CsNa5As2 in Immm; MACE-MPA-0 (machine-learned potential); bulk modulus 16 GPa
CuScSeTe in R3m, in the unit cell of CuGaSeTe; r2SCAN+rVV10 (remark: doubtful); mean Fermi velocity 1.778 10⁵ m/s
ZrTiVN3 in P3m1, ε_biax = -4.5% in the (11-20) plane; r²SCAN; strain normal to the (11-20) plane 4.348 %
InAlWO6 in P-31c, ε_biax = -2.4% in the (11-20) plane; MACE-MPA-0+D3(BJ) (machine-learned potential); volume 11 Å³/atom
GdScSi in I4/mmm; r²SCAN; net moment 2.7 μB/atom
TaPt6Pb in Amm2, ε_biax = +1% in the (100) plane; r²SCAN; volume 17 Å³/atom
infinite-layer YNiO2 in P4/mmm; PBEsol+U+SOC; density of states within about 0.2 eV of the Fermi level 0.319 states/eV per atom; largest orbital moment on one atom, in size 0.022 μB
MgCu2TiTe4 in Pmm2; r²SCAN; volume 29 Å³/atom